According to mTASK, a sheet of Bi2S2Te (R3m) (2 layers) (remark: doubtful) has an ionization energy of 6.43 eV.
At the HSE level, the (100) surface of In₂Sb₄SnZn (I4̄2m, tetragonal) (6.4 Å film) shows an ionization energy of 5.13 eV.
According to HISS, the (001) surface of Br₅InK₄ (I4/m, tetragonal) (13.1 Å film) has an ionization energy of 5.74 eV.
According to r²SCAN, the (010) surface of ordered ZnS₀.₆Se₀.₄ (Imm2, orthorhombic) (9.7 Å film) has an ionization energy of 5.95 eV.
At the r²SCAN level, the (001) surface of YVO3 (Pnma) (5.2 Å film) shows an ionization energy of 3.63 eV.
According to HSE, the (11-20) surface of Cd3HgTe4 (P3m1) (9.2 Å film) has an ionization energy of 5.79 eV.
At the HSE06+D3(BJ) level, a 2D form of In₂S₃ (Pbam, orthorhombic) (2 layers) shows an ionization energy of 6.89 eV.
According to HSE, the (101̄0) surface of Br₆IrNaRb₂ (P3̄m1, trigonal) (12.7 Å film) has an ionization energy of 5.85 eV.
According to GGA-PBEsol, the (100) surface of AgBaFSe (P4/nmm, tetragonal) (8.6 Å film) has an ionization energy of 3.81 eV.
According to GGA-PBEsol, the (010) surface of CdS₃Zn₂ (Cc, monoclinic) (5.9 Å film) has an ionization energy of 5.84 eV.
At the r²SCAN+rVV10 level, the (110) surface of Cu₃InO₂ (Cmce, orthorhombic) (11.4 Å film) shows an ionization energy of 4.44 eV.
At the HSE level, the (112̄0) surface of O₆SnV₂ (P3̄1m, trigonal) (9.7 Å film) shows an ionization energy of 6.85 eV.
At the GGA-PBEsol level, the (010) surface of CsZnInP2 (C2/m) (8.3 Å film) shows an ionization energy of 3.76 eV.
According to TM, the (001) surface of Al₂O₆SrTi (C2/c, monoclinic) (8.3 Å film) has an ionization energy of 5.89 eV.
At the MS2 level, a 2D form of PtS₂ (P6₃mc, hexagonal) (1 layer) shows an ionization energy of 6.59 eV.
At the HSE level, the (001) surface of CdF₆Zr (Fm3̄m, cubic) (8.4 Å film) shows an ionization energy of 11.47 eV.